Calculated properties

SrSn3O4 (#190) by r2SCAN => ⟨ε∞⟩ 5.77
SbB3O6 (#5) by r2SCAN => ⟨ε∞⟩ 3.20, average total dielectric constant (electronic + ionic) 9.5, mean polar phonon frequency 70 meV, average phonon energy 76 meV
C40 WSi2 by r2SCAN => ⟨ε∞⟩ 26.14
Hg2SnSe4 (#82) by r2SCAN+rVV10 and r2SCAN => ⟨ε∞⟩ 9.52